First-principles data

## In1 Li1 Se2 (P-4m2, no. 115), (112)-oriented surface
r2SCAN+rVV10 results
γ_surf: 0.6 J/m2

## Ge2 Ir2 Pb1 Sn3 (P21/c, no. 14)
r2SCAN results
modulus of rigidity (G): 39 GPa
Young's modulus (Y): 101 GPa

## O16 V13 (I-43m, no. 217)
r2SCAN results
EFM − E_min (minimum over collinear and non-collinear orders): 222 meV per magnetic atom

## Mg2 Sb2 Sr2 Te1 (R-3m, no. 166), neutral Te vacancy (VTe)
r2SCAN+rVV10 results
vacancy-induced change in total magnetic moment: 0.00 μ_B

## Cu9O10 (P-1), (-121) surface
r2SCAN+U+rVV10 results
γ_surf: 1.2 J/m2

## La2SnSb2Te3 (P4/nmm), (001) surface, slab: large
BEEF-vdW, on RPBE's structures results
remark: relaxed again to a volume 9% larger than its try's
BEEF-vdW oxygen adsorption energy E_ads: 0.54 eV

## C1 Hf2 N1 (R-3m, no. 166)
r2SCAN results
magnetic moment: 0.0 μ_B/atom

## C1 Si1 (Pmc21, no. 26), ion: Cu, by: interstitial, directions: 1
r2SCAN (on a learned potential's structures, which DFT didn't relax again where its forces were small, with any size correction from that potential's own relaxations) results
remark: here with no correction for the supercell's size
diffusion barrier of interstitial copper along the most favourable path: 4.58 eV

## Cu17SiP9 (I-4m2), (100) surface
r2SCAN results
work function Φ: 4.8 eV

## Be2 C2 Si1 (P42/nmc, no. 137)
r2SCAN results
calculated bandgap energy: 1.2 eV

## Al1 N4 Ta1 Ti2 (P63/mmc, no. 194)
PBEsol results
modulus of rigidity (G): 170 GPa
Young's modulus (Y): 430 GPa

## B3 W2 (P63/mmc, no. 194)
r2SCAN results
formation energy: -0.2 eV atom⁻¹

## Al1 Ni5 P1 (P4/mmm, no. 123), (113)-oriented surface, non-spin-polarized
LDA results
γ_surf: 2.5 J/m2

## Al2Si2O7 (P-31m)
r2SCAN results
magnetic moment: 0.0 μ_B/atom

## Li2BaSrGa2N4 (P21)
HSE06 results
calculated bandgap energy: 2.8 eV

## Bi1 F7 Sb1 (P1, no. 1)
HSE06 results
formation energy: -2.4 eV atom⁻¹